r2SCAN meta-GGA predicts that the (10-14) facet of ZnWN2 (zinc tungsten nitride) (space group R3m) has a surface energy of 2.23 J/m2.

r2SCAN meta-GGA predicts that PbO2 (space group P-3m1) has a shear modulus of 24 GPa and a Young's modulus of 61 GPa.

r2SCAN meta-GGA gives the (120) facet of Al2 Cu1 N4 P1 (space group Pmn2_1) a surface energy of 2.03 J/m2.

HSE06 hybrid DFT gives As1 O8 Pr2 V1 (space group I-4m2) (remark: 4f levels left out) a computed least direct gap of 5.09 eV and a computed band gap with spin-orbit coupling of 5.09 eV.

r2SCAN meta-GGA gives As1 Be1 Br1 Cl2 Mg2 (space group P-3m1) a formation energy of -1.44 eV/atom.

r2SCAN meta-GGA predicts that intermetallic CoNi9 (space group Cmcm) has a density of 9.18 g/cm³, an energy above competing phases of 40 meV/atom, a cohesive energy of 4.63 eV/atom and a states at Fermi level of 1.09 per eV per atom.

HSE06 with spin-orbit coupling where it matters, at 300 K predicts that AgBe2AlTe4 (silver beryllium aluminum telluride) (space group I-4) has a density-of-states mass of the holes in HSE06 of 0.44 mₑ.

r2SCAN+rVV10 gives As1 F10 K1 Na1 Sb1 (space group P1) a bulk modulus of 19 GPa.

r2SCAN meta-GGA predicts that the (010) facet of V3NiO (vanadium nickel oxide) (space group Cmcm) (non-spin-polarized) has a surface energy of 1.65 J/m2.

r2SCAN+D4 gives Al2 Ge2 Te5 (space group P-3m1) a magnetic moment of 0.00 μB/atom.

Experiment gives Bi2Ti2O7 (Fd-3m) a band gap of 3.0 eV and a band gap of 2.8 eV (pyrochlore, approximate). HSE06 hybrid DFT gives Bi2Ti2O7 (space group Fd-3m) a computed least direct gap of 3.90 eV and a computed band gap with spin-orbit coupling of 3.38 eV.

r2SCAN+U gives FeNbO4 (iron niobium oxide) (space group I4_1md) a formation energy of -2.44 eV/atom.

r2SCAN+rVV10 predicts that the (110) facet of In2IrO6 (indium iridium oxide) (space group P4_2/mnm) has a semilocal electron affinity of 6.56 eV and a semilocal ionisation energy of 6.66 eV.

r2SCAN+rVV10 predicts that Cr2 Hf2 O16 Re1 V1 (space group P-1) has a bulk modulus of 32 GPa.

HSE06 hybrid DFT gives SrLaAlGeO6 (space group R3) a computed band gap of 5.25 eV.

r2SCAN meta-GGA predicts that Zr5Pb3O (zirconium lead oxide) (space group P6_3/mcm) has a bulk modulus of 119 GPa.